We ran r²SCAN+rVV10 on InGaSe<sub>2</sub> (P6<sub>3</sub>mc) (-1.5% biaxial strain in the (0001) plane) and found that its computed bandgap is 1.24 eV.